Task: estimate the r2SCAN result for D019 Mg<sub>0.75</sub>Cd<sub>0.25</sub>.
Answer: plasma energy ħω_p (r2SCAN) 6.06 eV, r2SCAN square-wire resistivity ρ (w = 8 nm, T = 300 K) 20.6 uOhm cm, r2SCAN electron-phonon resistivity at 77 K in the Ziman approximation 1.03 uOhm cm, phonon-limited (1/ρ)(dρ/dT) at T = 300 K from r2SCAN 0.365 % per K, Drude mean free time of electrons at 300 K from the r2SCAN functional 20.3 fs and ρ<sub>max</sub>/ρ<sub>min</sub> over crystal directions 1.14